Computed values

compound  space group  case  method  WF [eV]
MnCo2Ga8  Cmmm  (110) surface, 19.2 Å film  PBEsol  4.49